First-principles data

scalar-relativistic r2SCAN gives a free pair of neutral titanium and cobalt atoms (lowest electronic state identified) an energy of the next electron configuration found above the lowest (1.6 Å apart) of 0.03 eV. DFT (PBEsol) gives the C40 NbSi2(0001) / 7 atomic planes of N-terminated rock-salt TiN(111) / C40 NbSi2(0001) junction (bottom-up layer order, 3:7:3 surface meshes in the common cell, largest strain 3.3%, in-plane misorientation of close-packed rows 17° between layers 1 and 2 and 17° between layers 2 and 3) (remark: the same calculation in r2SCAN missed its lab check; an idealized interface) a work of adhesion (between the TiN and the upper NbSi2) of 3.29 J/m². PBE0-D3(BJ)//ωB97X-D3(BJ) predicts that gas-phase dissociative attachment (e + ZnH(NiPr2) → NiPr2⁻ + ZnH) (remark: not checked against measurements) has a thermochemical threshold energy at 0 K of 2.30 eV. r2SCAN+rVV10 gives the reaction Si-CH3 + HCl → Si-Cl + CH4 of one molecule with one Si-CH3 bond in Si22C22O33H66 model of organosilicate glass (SiCOH) with a methyl-to-silicon ratio of 1 (one bond chosen for a low TS, 1.84 Å long, coordination 3 O + 1 C at the attacked Si and 3 H + 1 Si at the leaving C, angles to the bond at that C 111°, 111°, 112°) (remark: this method missed its lab check on reaction energies; the glass is a bond-switching model) a free energy of reaction (each gas at 1 bar, with the by-product removed to the gas, 25 °C) of -0.95 eV, a free energy of reaction (each gas at 1 bar, with the by-product removed to the gas, 400 °C) of -0.92 eV and a free energy of reaction (each gas at 1 bar, with the by-product removed to the gas, 900 °C) of -0.84 eV.